First-principles data

NaCsSe [P-6m2, No. 187] | RPA@r²SCAN | formation energy: -1.26 eV per atom
PbLu2I2 [R-3m, No. 166], (0001) biaxial strain, ε = -2.25% | HSE06+D3(BJ) | energy relative to the unstrained cell: 8.625 meV/atom | mean in-plane stress, positive in tension: -1.820 GPa
Ga7P4Sb3 [R3m, No. 160] | PBEsol+D3 (remark: doubtful: it includes the strain energy of another functional's geometry) | formation energy: -0.20 eV per atom
Cd2InAl3O8 [R-3m], on the lattice of Zn2InAl3O8 | B3PW91 | computed band gap: 4.40 eV
Y2HfN [Immm], on the lattice of Sc2HfN | r2SCAN meta-GGA | density of states within about 0.2 eV of the Fermi level: 0.810 states/eV per atom | mean Fermi velocity: 3.342 10⁵ m/s
GaInB2P3Sb [Cm, No. 8] | r2SCAN meta-GGA | volume: 18.3 Å³ per atom
Sn2CdPbTe4 [P2/m, No. 10], under uniaxial strain of -1.6% in the [001] direction | DFT (PBEsol) | volume: 30.5 Å³ per atom
KGeP [R3m] | DFT (PBEsol) | bulk modulus: 39 GPa
Sr4SeS2Te [Pmmm, No. 47] | DFT (PBEsol) | lowest optical phonon at the zone centre (negative if imaginary): 55.66 cm⁻¹ | mean electronic relative permittivity: 5.367 | long-wavelength refractive index (mean over directions): 2.317
K2SiGeH6 [Pm, No. 6] | r2SCAN meta-GGA | hole mass (harmonic mean over directions): 1.227 m_e
GaAlIn2P2Sb2 [Cm, No. 8] | HSE06 hybrid DFT | computed band gap: 1.01 eV
Na2KAsO4 [I-42m, No. 121] | PET-OMAD-S (machine-learned potential) | elastic constant C44: 19.84 GPa | Poisson's ratio (Hill average): 0.326 | longitudinal speed of sound in a polycrystal: 4.547 km/s | transverse speed of sound in a polycrystal: 2.312 km/s | elastic Debye temperature: 311.3 K
Cd4HgSTe4 [R3m, No. 160] | SOGGA | volume: 31.9 Å³ per atom
AlIn2Sc3N6 [P-3m1, No. 164] | r²SCAN+rVV10 | hole mass (harmonic mean over directions): 0.650 m_e
AgTeF6 [Fm-3m, No. 225] | HSE06 hybrid DFT | computed band gap: 0.00 eV
CoMn2CrTa2 [C2/m, No. 12] | r²SCAN+rVV10 | computed band gap: 0.00 eV